1. TlPd3H (Pm-3m, no. 221): HSE density of electronic states g(E) within roughly 0.4 eV on either side of the Fermi level 0.066 states/eV per atom
2. SnInNi3Se2 (R-3m, no. 166), neutral Se interstitial (Se_i), 28-atom cell: HISS density of electronic states g(E) within roughly 0.4 eV on either side of the Fermi level 0.264 states/eV per atom
3. Pt3Al (P4/mbm), Rh substituting for Al, 1 in 8: OFR2 density of electronic states g(E) within roughly 0.4 eV on either side of the Fermi level 0.809 states/eV per atom
4. Sc3AlN2 (P63/mmc): HISS density of electronic states g(E) within roughly 0.4 eV on either side of the Fermi level 0.252 states/eV per atom
5. ScSe (P-6m2, no. 187), S at the Se position (S_Se), 1 in 18: HSEsol density of electronic states g(E) within roughly 0.4 eV on either side of the Fermi level 0.879 states/eV per atom
6. C15 Cr2Nb (Fd-3m, no. 227), vanadium at the Cr position, 1 in 16: vdW-DF-cx density of electronic states g(E) within roughly 0.4 eV on either side of the Fermi level 1.071 states/eV per atom
7. Nb3Ta5C2N2 (P3m1, no. 156): GGA-PBEsol density of electronic states g(E) within roughly 0.4 eV on either side of the Fermi level 0.371 states/eV per atom
8. L12 Fe3Ge, Pt at the Ge position (Pt_Ge), 1 in 8: HISS density of electronic states g(E) within roughly 0.4 eV on either side of the Fermi level 0.281 states/eV per atom, spin polarization near EF -19.75 %, net spin magnetic moment per cell 67.66 Bohr magnetons, largest atomic spin magnetic moment 3.057 Bohr magnetons
9. CuNb2Ti (P4mm, no. 99), Mo at the Ti position (Mo_Ti), 1 in 8: rVV10 density of electronic states g(E) within roughly 0.4 eV on either side of the Fermi level 1.016 states/eV per atom
10. V6RhGa (Pm-3), Ag substituting for Rh, 1 in 4: HSE density of electronic states g(E) within roughly 0.4 eV on either side of the Fermi level 0.749 states/eV per atom
11. Al5In (P2/m, no. 10): r²SCAN (remark: doubtful) density of electronic states g(E) within roughly 0.4 eV on either side of the Fermi level 0.340 states/eV per atom
12. CuAg2 (P3m1, no. 156), Pt at the Ag position (Pt_Ag) (site 6 of 6), 1 in 24: r²SCAN density of electronic states g(E) within roughly 0.4 eV on either side of the Fermi level 0.266 states/eV per atom
13. SnIr2Ba2Si (P4mm, no. 99), Sb at the Sn position (Sb_Sn), 1 in 4: HISS density of electronic states g(E) within roughly 0.4 eV on either side of the Fermi level 0.462 states/eV per atom
14. PdRh2Se4 (I41/amd), neutral Rh vacancy, 28-atom cell: r²SCAN density of electronic states g(E) within roughly 0.4 eV on either side of the Fermi level 0.561 states/eV per atom
15. AlB2-type NbB2 (P6/mmm, no. 191), Ru at the Nb position (Ru_Nb), 12.5% Ru: r²SCAN density of electronic states g(E) within roughly 0.4 eV on either side of the Fermi level 0.312 states/eV per atom
16. Ga5InZn2Sr2 (C2, no. 5): GGA-PBEsol density of electronic states g(E) within roughly 0.4 eV on either side of the Fermi level 0.324 states/eV per atom, largest normal-mode wavenumber at the simulation cell's Brillouin-zone center 226.3 cm⁻¹, mixing enthalpy with respect to I4mm SrZnIn3 and I4mm SrZnGa3 8.346 meV/atom
17. W2NbTa (F-43m, no. 216): HSE density of electronic states g(E) within roughly 0.4 eV on either side of the Fermi level 0.629 states/eV per atom, Hill shear modulus 62.19 GPa, Young's modulus (Voigt–Reuss–Hill average) 172.8 GPa, second-order elastic constant C11 389.6 GPa, second-order elastic constant C12 194.2 GPa, second-order elastic constant C44 45.59 GPa
18. D019 Ir3W (P63/mmc, no. 194), Pt at the Ir position (Pt_Ir), 1 in 18: LDA density of electronic states g(E) within roughly 0.4 eV on either side of the Fermi level 0.603 states/eV per atom
19. GdH3 (P-3c1, no. 165), neutral H monovacancy (V_H) (5-fold site), 24-atom cell: r²SCAN density of electronic states g(E) within roughly 0.4 eV on either side of the Fermi level 0.063 states/eV per atom, net spin magnetic moment per cell 42.97 Bohr magnetons, largest atomic spin magnetic moment 6.848 Bohr magnetons
20. La5ZnPb3 (P63/mcm), neutral Zn vacancy, 36-atom cell: r²SCAN density of electronic states g(E) within roughly 0.4 eV on either side of the Fermi level 0.997 states/eV per atom
21. Mo2RuAl5 (P4/mmm): r²SCAN density of electronic states g(E) within roughly 0.4 eV on either side of the Fermi level 0.621 states/eV per atom
22. GaAg6Au5 (C2/m, no. 12), neutral antisite Ag on the Au sublattice (Ag_Au) (next to 6 Ag, 4 Au and 2 Ga), 36-atom cell: SOGGA density of electronic states g(E) within roughly 0.4 eV on either side of the Fermi level 0.294 states/eV per atom
23. Cu3Al2Mo (C2, no. 5): r²SCAN density of electronic states g(E) within roughly 0.4 eV on either side of the Fermi level 0.577 states/eV per atom
24. Ti5C4N (R-3m, no. 166), O at the N position (O_N), 1 in 4: r²SCAN density of electronic states g(E) within roughly 0.4 eV on either side of the Fermi level 0.244 states/eV per atom